Computed values

Ti2RhZn (#123)
functional: r2SCAN
field gradient Vzz (Zn): 1.11 ×10²¹ V/m²
field gradient's asymmetry (Zn): 0.00
quadrupole coupling size (Zn): 3.29 MHz
highest NQR line (Zn): 0.986 MHz

Ca8Ag2Au (#12)
functional: r2SCAN
permittivity at 633 nm (ε1): -10
permittivity at 633 nm (ε2): 5.9

YSc3Zr2N6 (#12)
functional: r2SCAN
colour CIELAB (L*): 34
colour CIELAB (a*): 40
colour CIELAB (b*): -26
colour CIELAB (C*): 48

Mg8Pd2Au (#12)
functional: r2SCAN
electrons per atom (filled shells, Pd 4d): 9.7
band centre from the Fermi level (filled shells, Pd 4d): -3.31 eV
electrons per atom (filled shells, Au 5d): 9.8
band centre from the Fermi level (filled shells, Au 5d): -5.22 eV

C8H8BrN3O2S (#2)
functional: HSE06
calculated least direct gap: 3.87 eV
calculated band gap with spin-orbit coupling: 3.85 eV

C14H9Cl3N2 (#2)
functional: r2SCAN+rVV10
electron mass (at 3° from [110]): 7.0 m_e

Zn4Al5 (#139)
functional: r2SCAN
unscreened plasma energy of free electrons: 11.04 eV
least unscreened plasma energy over polarisations: 10.83 eV
lowest plasmon: 14.74 eV
plasmonic quality −ε1/ε2 at 633 nm: 0.50
sunlight absorbed by an opaque piece: 12 %
daylight through a 10 nm film: 7 %

Rh6GeB3 (#11)
functional: r2SCAN
electrons per atom (filled shells, B 2p): 2.3
band centre from the Fermi level (filled shells, B 2p): -4.51 eV

BaTiV2O8 (#12)
functional: HSE06
calculated band gap: 3.9 eV

Cs2MgCdBi2 (P-4m2)
functional: r2SCAN+rVV10
energy of formation: -0.5 eV per atom

CrRh9Pt2 (#123)
functional: r2SCAN
Curie temperature: 422 K
mean field temperature: 621 K
Curie Weiss temperature: 621 K
magnon bandwidth: 198 meV

Cs8HBr4Cl3 (#166)
functional: r2SCAN+rVV10
mean Bader charge (Cs): 0.83 e
mean Bader charge (H): -0.78 e
mean Bader charge (Br): -0.83 e
mean Bader charge (Cl): -0.85 e

Ru5Pt4 (I4/mmm)
functional: r2SCAN
interband ε2 (0.5 eV): 302
interband ε2 (0.75 eV): 145
interband ε2 (1 eV): 108
interband ε2 (1.25 eV): 78
interband ε2 (1.5 eV): 60
interband ε2 (2 eV): 36

Hf6ZnAl (P4/mmm)
functional: r2SCAN
plasma frequency: 3.22 eV
rms Fermi velocity: 2.93 ×10⁵ m/s
resistivity times mean free path: 15.3 ×10⁻¹⁶ Ω m²
lowest plasma frequency: 3.18 eV
highest plasma frequency: 3.28 eV
resistivity times mean free path along best axis: 14.6 ×10⁻¹⁶ Ω m²

NbVB2 (#38)
functional: r2SCAN
nearest neighbours (B–B): 1.82 Å
nearest neighbours (V–B): 2.29 Å
nearest neighbours (Nb–B): 2.35 Å

Sr4CrMoO8 (#12)
functional: r2SCAN+U
mean electron mass: 3.30 electron masses